First-principles data

formula & symmetry & system & method & remark & result \\
\hline
ZrSnSe2Te2 & P2/m & on the lattice of ZrPtSe2Te2 & PBE+D3(BJ) & - & average nearest-neighbour interatomic distance 2.749 angstrom; average distance from the Sn site to its 6 nearest neighbors 2.847 angstrom \\
Ti2WSiO8 & Pm & in the WHf2SiO8 lattice & r²SCAN & - & average nearest-neighbour interatomic distance 1.882 angstrom; average distance from the Ti site to its 6 nearest neighbors 2.034 angstrom \\
NiO & - & atomically thin sheet, in the SnO lattice & GGA-PBEsol & doubtful & average nearest-neighbour interatomic distance 1.905 angstrom; thickness d from the bottommost to the topmost atom 0.467 angstrom; average distance from the Ni site to its 4 nearest neighbors 1.905 angstrom \\
AlGa5As6 & P3m1 & +1.6% axial strain along [1-100] at fixed cross-section & GGA-PBE & - & average nearest-neighbour interatomic distance 2.500 angstrom; min. Al–1NN distance 2.489 angstrom; largest Al–ligand distance in the first coordination shell 2.512 angstrom \\
PbSrGe2O6 & P4/mmm & +2.25% axial strain along [001] at fixed cross-section & GGA-PBEsol & - & average nearest-neighbour interatomic distance 2.077 angstrom; min. Sr–1NN distance 2.701 angstrom; largest Sr–ligand distance in the first coordination shell 2.713 angstrom \\
GeSi3O8 & P321 & +2% biaxial strain in the (0001) plane, other dimensions held & GGA-PBEsol & - & average nearest-neighbour interatomic distance 1.638 angstrom; min. O–1NN distance 1.622 angstrom \\
PtTiSe4 & P2/m & in the ZrPtSe4 lattice & PBE+D3(BJ) & - & average nearest-neighbour interatomic distance 2.550 angstrom; average distance from the Ti site to its 6 nearest neighbors 2.582 angstrom \\
Tl5Te3 & I4/mcm & under biaxial strain of +2% in the (100) plane, other dimensions fixed & GGA-PBEsol & - & average nearest-neighbour interatomic distance 3.191 angstrom; min. Tl–1NN distance 3.175 angstrom; largest Tl–ligand distance in the first coordination shell 4.071 angstrom \\
VWO4 & Cmmm & under biaxial strain of +2% in the (001) plane, other dimensions fixed & LDA & - & average nearest-neighbour interatomic distance 1.948 angstrom; min. V–1NN distance 1.945 angstrom; largest V–ligand distance in the first coordination shell 1.948 angstrom \\
LaPdGa6 & P4/mmm & -3.6% biaxial strain in the (110) plane, other dimensions held & GGA-PBE & - & average nearest-neighbour interatomic distance 2.593 angstrom; min. Pd–1NN distance 2.549 angstrom; largest Pd–ligand distance in the first coordination shell 2.549 angstrom \\
GeSc2Se2Te2 & - & atomically thin sheet & GGA-PBE & - & average nearest-neighbour interatomic distance 2.744 angstrom; thickness d from the bottommost to the topmost atom 10.81 angstrom; a 3.983 angstrom; average distance from the Sc site to its 6 nearest neighbors 2.876 angstrom \\
ordered Hf0.875Zr0.125N & P-6m2 & under biaxial strain of +2% in the (10-10) plane, other dimensions fixed & GGA-PBEsol & - & average nearest-neighbour interatomic distance 2.260 angstrom; min. N–1NN distance 2.251 angstrom; largest N–ligand distance in the first coordination shell 2.314 angstrom \\
WHfS2Se2 & Pm & on the lattice of WMoS2Se2 & r2SCAN+D3(BJ) & - & average nearest-neighbour interatomic distance 2.463 angstrom; average distance from the Hf site to its 6 nearest neighbors 2.549 angstrom \\
Ni3Ti & Pm-3m & in the FeNi3 lattice & GGA-PBEsol & - & average nearest-neighbour interatomic distance 2.466 angstrom; average distance from the Ti site to its 12 nearest neighbors 2.466 angstrom \\
MgGe3O4 & I4mm & on the lattice of MgSn3O4 & rev-vdW-DF2 & - & average nearest-neighbour interatomic distance 2.062 angstrom; average distance from the Ge site to its 4 nearest neighbors 2.138 angstrom \\
Ca2FeTaO6 & P4/mmm & on the lattice of Pb2FeTaO6 & GGA-PBEsol & - & average nearest-neighbour interatomic distance 2.096 angstrom; average distance from the Ca site to its 12 nearest neighbors 2.829 angstrom \\